Simulation summary

ScPdSi [P63/mmc], on the lattice of LaPdSi | N12 | density of electronic states g(E) within roughly 0.2 eV on either side of the Fermi level 0.890 states/eV per atom
Al2PSb [P3m1, No. 156], +1% biaxial strain in the (0001) plane | r²SCAN | calculated band gap E_g 0.64 eV